DFT results

transition-state theory on r2SCAN+rVV10 (no better than guessing on published processes) run on bare Mo(110) versus amorphous SiO2 with 4.1 OH per nm², initial uptake of Mo(C6H6)2 after the inhibitor acetic acid (100 Pa; a layer with a one-molecule gap in each cell wherever it stays), precursor at 10 Pa (remark: this method missed its lab check on sticking probabilities; first steps on ideal surfaces, not a film's selectivity; one patch of a glass that a learned potential made; the slab has a lower form; this approach missed its lab check on selectivity; uptake on SiO2 is rough) finished: orders of magnitude by which uptake on Mo(110) is faster than on SiO₂ at 150 °C = 19.2